crystal, system, functional, remark, result
cubic BN (F-43m) with C on 3.12% of the B sites (2.7×10²¹ cm⁻³), "periodic array of neutral dopants, at the undoped r2SCAN lattice, site symmetry 3m, no spin-orbit coupling", TASK on r²SCAN geometries, not checked against measurements, calculated mean energy of the majority-spin impurity band in the gap (above the valence band edge) 3.53 eV; calculated bottom of the majority-spin impurity band in the gap (above the valence band edge) 3.20 eV; calculated top of the majority-spin impurity band in the gap (above the valence band edge) 3.65 eV; filling of the majority-spin impurity band in the gap 100 %; share on C of the majority-spin impurity band in the gap 45 %; share on C's neighbors of the majority-spin impurity band in the gap 32 %
AlAs (F-43m) with Ge on 1.56% of the As sites (3.4×10²⁰ cm⁻³), "periodic array of neutral dopants, at the undoped r2SCAN lattice, no spin-orbit coupling", LAK on r²SCAN geometries, not checked against measurements; its carriers are neither clearly free nor bound; the valence band edge is ill-defined, calculated mean energy of the majority-spin impurity band in the gap (above the valence band edge) 0.06 eV; calculated bottom of the majority-spin impurity band in the gap (above the valence band edge) 0.02 eV; calculated top of the majority-spin impurity band in the gap (above the valence band edge) 0.13 eV; filling of the majority-spin impurity band in the gap 87 %; share on Ge of the majority-spin impurity band in the gap 16 %; share on Ge's neighbors of the majority-spin impurity band in the gap 9 %
3C polytype of SiC (F-43m) with cadmium substituting for 6.25% of the silicon at a dopant density of 3.0×10²¹ cm⁻³, "periodic array of neutral dopants, at the undoped r2SCAN lattice, no spin-orbit coupling", HSE06 on r²SCAN geometries, not checked against measurements; its carriers are neither clearly free nor bound; the valence band edge is ill-defined, calculated mean energy of the majority-spin impurity band in the gap (above the valence band edge) 0.07 eV; calculated bottom of the majority-spin impurity band in the gap (above the valence band edge) -0.15 eV; calculated top of the majority-spin impurity band in the gap (above the valence band edge) 0.25 eV; filling of the majority-spin impurity band in the gap 100 %; share on Cd of the majority-spin impurity band in the gap 14 %; share on Cd's neighbors of the majority-spin impurity band in the gap 36 %
"AlP:O (F-43m, [O] = 1.5×10²¹ cm⁻³, 6.25% of the P sublattice)", "periodic array of neutral dopants, at the undoped r2SCAN lattice, site symmetry 3m, no spin-orbit coupling", r2SCAN, not checked against measurements, calculated mean energy of the majority-spin impurity band in the gap (above the valence band edge) 1.38 eV; calculated bottom of the majority-spin impurity band in the gap (above the valence band edge) 1.02 eV; calculated top of the majority-spin impurity band in the gap (above the valence band edge) 1.47 eV; filling of the majority-spin impurity band in the gap 100 %; share on O of the majority-spin impurity band in the gap 14 %; share on O's neighbors of the majority-spin impurity band in the gap 35 %
2H-MoTe2 (P63/mmc) with Sn on 4.17% of the Mo sites (5.4×10²⁰ cm⁻³), "bulk layered crystal, periodic array of neutral dopants, at the undoped r2SCAN+rVV10 lattice, no spin-orbit coupling", r²SCAN on r²SCAN+rVV10 geometries, not checked against measurements, calculated mean energy of the majority-spin impurity band in the gap (above the valence band edge) 0.81 eV; calculated bottom of the majority-spin impurity band in the gap (above the valence band edge) 0.63 eV; calculated top of the majority-spin impurity band in the gap (above the valence band edge) 0.90 eV; filling of the majority-spin impurity band in the gap 0.0 %; share on Sn of the majority-spin impurity band in the gap 0.0 %; share on Sn's neighbors of the majority-spin impurity band in the gap 2 %
"AlSb:Sn (F-43m, [Sn] = 1.1×10²¹ cm⁻³, 6.25% of the Al sublattice)", "periodic array of neutral dopants, at the undoped r2SCAN+rVV10 lattice, no spin-orbit coupling", HSE06 on r²SCAN geometries, not checked against measurements; its carriers are neither clearly free nor bound, calculated mean energy of the majority-spin impurity band in the gap (above the valence band edge) 1.45 eV; calculated bottom of the majority-spin impurity band in the gap (above the valence band edge) 1.06 eV; calculated top of the majority-spin impurity band in the gap (above the valence band edge) 1.59 eV; filling of the majority-spin impurity band in the gap 95 %; share on Sn of the majority-spin impurity band in the gap 21 %; share on Sn's neighbors of the majority-spin impurity band in the gap 44 %
2H-MoS₂ (space group P63/mmc) doped with 2.3×10²¹ cm⁻³ chlorine occupying 6.25% of the sulfur sites, "bulk layered crystal, periodic array of neutral dopants, at the undoped r2SCAN+rVV10 lattice, site symmetry 3m, no spin-orbit coupling", TASK on r²SCAN+rVV10 geometries, "not checked against measurements; another form is close in energy, and other methods may prefer it; its carriers are neither clearly free nor bound", calculated mean energy of the majority-spin impurity band in the gap (above the valence band edge) 0.97 eV; calculated bottom of the majority-spin impurity band in the gap (above the valence band edge) 0.60 eV; calculated top of the majority-spin impurity band in the gap (above the valence band edge) 1.39 eV; filling of the majority-spin impurity band in the gap 81 %; share on Cl of the majority-spin impurity band in the gap 9 %; share on Cl's neighbors of the majority-spin impurity band in the gap 76 %